Simulation summary

At the r2SCAN level, a Nb substitutional on In in a-InGaZnO4 (site-averaged value, E_F = E_v, elemental references A2-type (bcc) Nb and tetragonal-phase In) (remark: the same calculation in HSE06 failed its lab check; a learned potential made the glass) shows a formation energy of the +2 charge state of -6.21 eV.
At the r2SCAN level, a S substitutional on O in a-ZrO2 (averaged over sites, E_F = E_VBM, chemical potentials from orthorhombic S8 and molecular O2) (remark: the same calculation in HSE06 failed its lab check; a learned potential made the glass) shows a formation energy of the +2 charge state of 0.98 eV, a formation energy of the +1 charge state of 3.32 eV, a formation energy of the 0 charge state of 4.50 eV and a formation energy of the -1 charge state of 8.28 eV.
At the r2SCAN level, a Ta substitutional on La in a-La2Si2O7 (average over sites, Fermi level at the valence band maximum, μ_Ta from bcc Ta and μ_La from double hexagonal close-packed La) (remark: the same calculation in HSE06 failed its lab check; a learned potential made the glass) shows a formation energy of the +2 charge state of -1.66 eV, a formation energy of the +1 charge state of 1.63 eV, a formation energy of the 0 charge state of 5.41 eV and a formation energy of the -1 charge state of 9.43 eV.